Simulation summary

* HfZr₂N₄ (space group No. 62): DFT-HSE06 volume 12.2 Å³ per atom